Calculated properties

Crystal	Space group	Case	Theory	Result
AuCuSn2	Pnnm	(001) surface, 8.6 Å film	DFT (PBEsol)	surface energy per unit area 0.9 J/m^2
Cs2Ge2I3Br3	Cm, #8	-	DFT-LDA	volume 35 Å^3/atom
GeSi9	R3m	-	PET-MAD-S 1.6 (machine-learned potential)	compression modulus 86 GPa
(11-20)-oriented InGaPAs surface	R3m, #160	4.1 Å film	DFT (PBE)	surface energy per unit area 0.4 J/m^2